Calculated properties

Calculations on one Sr atom on free-standing monolayer 1H-MoS2 with two neighbouring S vacancies in the upper face (at the transition state for passing through) with r2SCAN+rVV10 yield a deformation energy of the sheet of 7.13 eV.
With HSE06+rVV10 on r2SCAN+rVV10 geometries, we obtain for one Zr atom on free-standing monolayer 1H-WS2 with a vacancy of one W and three of its S neighbours (cut from the upper face) (where it lands from above, in a periodic sheet of 77 atoms) a HOMO energy relative to the vacuum level on the atom's side of -6.05 eV and a LUMO energy relative to the vacuum level on the atom's side of -5.50 eV.
With r2SCAN ΔSCF, we obtain for F incorporated on the O sublattice paired with a H interstitial defect (F_O–H_i) in alpha-Al2O3 in R-3c (charge 0, atom: O with 4 Al at 1.89 to 2.02 Å, 2.6 Å from the defect) (remark: such values missed their lab check) a ΔBE(O 1s) vs. defect-free bulk of 0.24 eV, an initial-state contribution to the O 1s core-level shift relative to the perfect crystal of 0.34 eV and a core-hole screening component of the oxygen 1s XPS chemical shift vs. the defect-free crystal of -0.10 eV.
With r²SCAN, we obtain for Sc_Ti at the unstable stacking fault along the 1/2[1-10] slip path on (110) in TiN in Fm-3m a Bader charge of Sc at the site nearest the fault plane of 1.73 e, a nearest-neighbour distance of Sc at the site closest to the fault plane of 2.047 Å, a scandium Bader net charge away from the fault (bulk-like site) of 1.78 e, a nearest-neighbor distance of Sc far from the fault of 2.149 Å and a V_rel (far from the fault) of 3.2 Å³.
Calculations on an In atom (bonded to 6 O; to 5 O without the defect; 2.52 Å from the defect) at interstitial H (charge +1; as a hydroxyl; nearest metals Zn at 2.4 Å, In at 2.5 Å, In at 2.8 Å, In at 3.0 Å and In at 3.1 Å) in amorphous In-Ga-Zn oxide (In:Ga:Zn = 5:1:3) with HSE06 on r2SCAN geometries (remark: such values missed their lab check, which had only other elements; a learned potential made the glass) yield a QCC C_Q for In-115 of -127 MHz.
With r2SCAN on HSE06 geometries, we obtain for C incorporated on the O sublattice paired with C incorporated on the O sublattice (C_O–C_O) in monoclinic HfO2 (charge -1, spin 1/2, on the O site with 4 Hf at a mean 2.20 Å and the O site with 3 Hf at a mean 2.08 Å, about C1 symmetry, nucleus: C with 1 C at 1.47 Å and 3 Hf at 2.14 to 2.23 Å, part of the defect and with the most spin) (remark: in a test radical the isotropic part was over 25% off the all-electron value) an isotropic ¹³C hyperfine coupling constant of 55.4 MHz and a b(¹³C) (where A∥ = a + 2b) of 34.8 MHz.
Calculations on an O vacancy near the interface of SiO2 on 4H-SiC(1-100) (5.5 Å into the amorphous SiO2 from interface 2, at a site bonded to 2 Si) with r²SCAN (remark: one site in one model; a metastable level in HSE06; the same calculation in HSE06 missed its lab check) yield a defect level (+2/+1) above EV of 4H-SiC of 0.59 eV.
Calculations on CH3CH(ads) → CH3C(ads) + H(ads) on the Ru(10-11) surface with RPBE//rev-vdW-DF2 (remark: not checked against measurements) yield a ΔE_rxn (species adsorbed separately) of -0.80 eV.
With r2SCAN+rVV10, we obtain for MeOH adsorbed on hydroxylated anatase TiO2(001), with 4.7 terminal OH per nm² (coverage 0.78 per nm², intact) (remark: not checked against measurements; the real surface's reconstruction is left out) an Ead (negative values indicate attraction to the surface) of -0.85 eV.
Calculations on the gas-phase dissociative ionization e⁻ + Ru(allyl)Cl(CO)2 → Ru(allyl)Cl(CO) + CO⁺ + 2 e⁻ with ωB97M-V//ωB97X-D3(BJ) (remark: not checked against measurements) yield a thermochemical reaction threshold ΔE(0 K) of 15.30 eV.
With DFT-LDA, we obtain for wurtzite ZnO doped with Ti (2.08% of cation sites), charge-compensated by cation vacancies (2.08% of cation sites) (zero external stress, random alloy modelled by one Zn46TiO48 SQS) (remark: the same calculation in r2SCAN+rVV10 missed its lab check) a high-frequency relative permittivity ε∞ perpendicular to c of 4.93 and an extraordinary component of the high-frequency dielectric tensor, E ∥ c of 5.02.
Calculations on the reaction Al(C2H5)(EtCp)* → Al(C2H5)* + (EtCp)* on Al/Ni-terminated NiAl(110) with r2SCAN+rVV10//rev-vdW-DF2 (remark: this method puts whole depositions too far uphill) yield a ΔE_rxn (species adsorbed separately) of -0.25 eV.
With transition-state theory on rev-vdW-DF2//r2SCAN+rVV10, we obtain for RuO4 adsorbed on a full inhibitor layer of benzotriazole (bound by benzotriazole → C6H4N3* + ½ H2; 4.7 per nm²), less one molecule per cell, on bare (111) face of copper (1.48 nm² slab cell, gas phase at 10 Pa) (remark: not checked against measurements; it binds more strongly between the inhibitors; the adsorbed precursor is ionized, so this holds only at about one per cell; with estimated vibrations) a log10 θeq of the intact molecule at 250 °C, neglecting reactions of -7.1.
Calculations on baddeleyite-type TiO2 with 5 Hf for Ti in 8 formula units (one SQS supercell relaxed to zero stress, P1 symmetry) with HSE06 on r2SCAN+rVV10 geometries (remark: not checked against measurements; the baddeleyite-type cell's phonons weren't tested) yield a calculated band gap Eg of 4.23 eV.
Calculations on a Zn atom (bonded to 3 O at 1.87 to 2.04 Å) in amorphous InGaZnO4 of low density (5.53 g/cm³) (defect-free, quenched sample 8) with HSE06 on r2SCAN geometries (remark: such values missed their lab check; a learned potential made the glass; the sign means little, as η is near 1) yield a ⁶⁷Zn quadrupole coupling constant (C_Q) of 46.8 MHz.
Calculations on tetrakis(dimethylamido)hafnium adsorbed on a full inhibitor layer of HCOOH (bound by HCOOH + OH* → CHO2* + H2O; 4.1 per nm²) on amorphous SiO2 with 4.1 OH/nm² (A = 1.45 nm² per cell) with r2SCAN+rVV10 (remark: one patch of a glass that a learned potential made; the slab has a lower form) yield a shortest Hf–O distance between the molecule and an inhibitor (Hf in the molecule, O in the inhibitor) of 2.44 Å, a precursor Hf height above the top non-hydrogen atom of the undisturbed layer of 0.8 Å and a total Bader charge of the adsorbed molecule of 0.06 e.